Crystal	Space group	Case	expt.	Theory	Remark	Result
HfPo	P63/mmc	(11-20) surface, 5.6 Å film	-	WC	-	surface energy 0.85 J m-2
Ir2RuSi2	No. 164	Ir-site Au, 1 in 12	-	optB88-vdW	-	density of electronic states g(E) within roughly 0.4 eV on either side of the Fermi level 0.449 states/eV per atom
AlCu4Ga3Sc2	No. 115	Cu-site Mn (site 1 of 3), 1 in 16	-	DFT-PBEsol	-	substitution energy E_sub 0.58 eV
Cr2FeAl	F-43m	(110) surface, 8.0 Å film	-	WC	doubtful	magnetic moment 0.46 μB per atom
Li3MnO4	No. 31	O-site F (site 1 of 3), 12.5% F	-	DFT-PBEsol	doubtful	calculated widest band gap in the vicinity of the Fermi level 1.445 eV
Pb3Sn2S2Se3	R3m	(11-20) surface, 8.4 Å film	-	DFT-r2SCAN	doubtful: the cells may differ in a second way, such as a distortion that only some of them made, so their differences needn't come from the stated change	calculated smallest valence-to-conduction band gap at the same k-point 1.282 eV
Sc4AuAg2In	R-3m	neutral Au vacancy, 32-atom cell	-	DFT-PBEsol	-	density of electronic states g(E) within roughly 0.4 eV on either side of the Fermi level 0.974 states/eV per atom
WMo2VSe8	Pmm2	neutral W interstitial, 24-atom cell	-	r2SCAN+rVV10	-	density of electronic states g(E) within roughly 0.4 eV on either side of the Fermi level 0.222 states/eV per atom; degree of spin polarisation around E_F 39.71 %; total magnetic moment per cell 4.032 μ_B; largest on-site spin moment 2.091 μ_B
FeHf6Ni	No. 139	-	-	PET-OMat-S (machine-learned potential)	-	G_H 49.94 GPa; polycrystalline Young's modulus (Hill) 131.1 GPa; elastic stiffness constant C11 173.2 GPa; elastic stiffness constant C12 97.46 GPa; elastic stiffness constant C13 85.21 GPa; elastic stiffness constant C33 168.8 GPa
InGaAl3Sb5	R3m	(11-20) surface, 6.6 Å film	-	DFT-PBEsol	-	surface energy 0.57 J m-2
MnTe8Ti	No. 89	-	-	PBEsol+SOC	-	density of electronic states g(E) within roughly 0.4 eV on either side of the Fermi level 0.514 states/eV per atom; largest on-site spin moment 2.650 μ_B; maximum on-site orbital magnetic moment (absolute value) 0.054 μ_B; alloy formation enthalpy from the P4/mcc parent compounds TiTe4 and MnTe4 9.911 meV/atom
SrCu2GeS4	P3221	neutral S vacancy (site 2 of 2), 24-atom cell	undoped SrCu2GeS4 (trigonal): band gap 2.8 eV	DFT-PBEsol	-	calculated widest band gap in the vicinity of the Fermi level 1.241 eV; calculated energy of the lowest unoccupied state relative to the highest occupied state 1.241 eV
CNNb2	No. 36	neutral vacancy on the Nb sublattice, 32-atom cell, from the pure elements	-	PET-MAD-S 1.6 (machine-learned potential)	-	ΔE_f 4.98 eV
W2Ru3Pt	P1	-	-	DFT-HSE06	-	volume 14.5 A^3/atom
Al3Au2Hf3Ir	No. 189	(10-10) surface plane, 11.6 Å film	-	DFT-r2SCAN	-	density of electronic states g(E) within roughly 0.2 eV on either side of the Fermi level 0.427 states/eV per atom
Mg2NiY	No. 63	(001) surface plane, 12.3 Å film	-	DFT-PBEsol	-	work function 3.25 eV
Al4MoNb3	No. 107	-	-	TM	-	density of electronic states g(E) within roughly 0.4 eV on either side of the Fermi level 0.708 states/eV per atom; alloy formation enthalpy from the P4/nmm parent compounds MoAl and NbAl 6.761 meV/atom
SiGe	P-4m2	-	Si0.5Ge0.5 (alloy, amorphous): optical gap 1.45 eV (film, hydrogenated a-Si,Ge:H, about 50 at.% Ge, glow discharge, Tauc plot)	DFT-HSE06	-	calculated widest band gap in the vicinity of the Fermi level 0.994 eV; calculated energy of the lowest unoccupied state relative to the highest occupied state 0.994 eV
Nb2Te3	No. 11	(010) surface plane, 8.9 Å film	-	DFT-r2SCAN	-	work function 4.71 eV
Ga2Mg	No. 194	(0001) surface plane, 3.4 Å film	-	mBEEF	doubtful: it includes the strain energy of another functional's geometry	surface energy 1.53 J m-2
Co4Ga3Mg	No. 166	(11-20) surface plane, 6.1 Å film	-	DFT-HSE06	-	density of electronic states g(E) within roughly 0.2 eV on either side of the Fermi level 0.240 states/eV per atom; degree of spin polarisation around E_F 26.66 %; largest on-site spin moment 1.796 μ_B
Ge2HfSi6Ti3	No. 5	neutral vacancy on the Ge sublattice (10-fold site), 36-atom cell	-	rev-vdW-DF2	-	density of electronic states g(E) within roughly 0.4 eV on either side of the Fermi level 0.442 states/eV per atom
Ga3In5P8	No. 8	-	-	DFT-r2SCAN	-	unit-cell parameter a 13.41 Å; lattice constant b 4.048 Å; lattice parameter c 14.12 Å
Al2Ga3In3P8	No. 25	neutral antisite Al on the In sublattice (site 2 of 2), 64-atom cell	-	DFT-r2SCAN	-	calculated widest band gap in the vicinity of the Fermi level 1.784 eV; calculated energy of the lowest unoccupied state relative to the highest occupied state 1.784 eV
AlBiO6Ru2	No. 146	neutral vacancy on the Al sublattice, 40-atom cell	-	DFT-PBEsol	-	density of electronic states g(E) within roughly 0.4 eV on either side of the Fermi level 0.611 states/eV per atom; degree of spin polarisation around E_F -15.51 %; total magnetic moment per cell 4.447 μ_B; largest on-site spin moment 0.682 μ_B
AgAs2In3S2	No. 115	As-site Se, 1 in 8	-	TM	doubtful: it includes the strain energy of another functional's geometry	substitution energy E_sub -0.01 eV
In5N2P2Sb	No. 119	(100) surface plane, 3.9 Å film	-	DFT-r2SCAN	doubtful: it includes the strain energy of another functional's geometry	surface energy 0.47 J m-2
VSe	Cmcm	Hf substituting for V, 1 in 16	-	DFT-r2SCAN	-	substitution energy E_sub 0.65 eV
HfMgO12Sc6	No. 5	neutral vacancy on the O sublattice (site 1 of 6), 40-atom cell	-	DFT-HSE06	-	average outward breathing displacement of the defect's nearest neighbours 0.002 Å; largest displacement of a host atom 0.182 Å
scheelite-type CaMoO4	I41/a	Fe substituting for Ca, 1 in 4	-	DFT-r2SCAN	-	substitution energy E_sub 5.94 eV
Al2Cs2O7Sb2	No. 164	(10-11) surface plane, 8.7 Å film	-	DFT-PBEsol	-	surface energy 0.74 J m-2
Ag5Mg4Zn	No. 123	-	-	PET-OMat-S (machine-learned potential)	-	volume 18.0 A^3/atom